First-principles data

With RPBE ΔSCF on r2SCAN+rVV10 geometries, we obtain for a surface Al atom (bonded to 6 Ru and 3 Al, and to Sn of the adsorbate; 0.1 Å below the adsorbate-free surface's top heavy atom; one of 2 alike) beside intact adsorbed Sn(NMe2)4 on bare, unpassivated (110) RuAl (coverage 1.00 per nm²) (remark: its lab check passed, but had no case like this; partly dissociated, with a bond stretched by over 18%; its calibration, in a metal, may not carry over; at best metastable, as a reacted form is lower) a binding energy of the Al 2p3/2 photoemission line (zero at the Fermi level, calibrated using one measured line) of 71.83 eV.
With r2SCAN ΔSCF on r2SCAN+rVV10 geometries, we obtain for a surface Al atom (bonded to 3 O, and to I of the adsorbate; 0.3 Å above the adsorbate-free surface's top heavy atom) beside intact adsorbed SiH2I2 on bare, unpassivated (0001) surface of the α polymorph of Al2O3 (coverage 0.73 per nm²) (remark: its lab check passed, but had no case like this; its calibration, in a metal, may not carry over; at best metastable, as a reacted form is lower) an Al 2p3/2 core ionization energy (relative to the vacuum level of the surface with no adsorbate, calibrated using one experimental peak) of 78.83 eV.
With PBEsol ΔSCF on r2SCAN+rVV10 geometries, we obtain for a surface Al atom (bonded to 3 N, and to P of the adsorbate; level with the adsorbate-free surface's top heavy atom) beside intact adsorbed PH3 on bare, unpassivated (10-10) AlN (coverage 1.08 per nm²) (remark: its lab check passed, but had no case like this; its calibration, in a metal, may not carry over) an Al 2p3/2 core ionization energy (relative to the vacuum level of the surface with no adsorbate, calibrated using one experimental peak) of 77.87 eV.
With RPBE ΔSCF on r2SCAN+rVV10 geometries, we obtain for a surface Al atom (bonded to 6 Ni and 4 Al, and to Cl of the adsorbate; 0.1 Å below the adsorbate-free surface's top heavy atom; one of 3 alike) beside reacted WCl6 (split into Cl4W (on Al and Ni) and 2 × Cl (on Al and Ni)) on bare, unpassivated (110) NiAl (coverage 1.08 per nm²) (remark: its lab check passed, but had no case like this; its calibration, in a metal, may not carry over; other products may be lower) a binding energy of the Al 2p3/2 photoemission line (zero at the Fermi level, calibrated using one measured line) of 72.91 eV.